ordered Cd0.4Zn0.6S [#5], (1 0 0) surface plane, slab thickness = 8.8 Å by HISS => calculated electronic band gap 2.68 eV
TiSn2Pt2Se10 [#12], sheet, 2 ML by rev-vdW-DF2 => calculated electronic band gap 0.17 eV